{"compound": "WPtGe", "space_group": "Pnma, no. 62", "method": "r2SCAN", "θD from the mean sound velocity [K]": 280.7}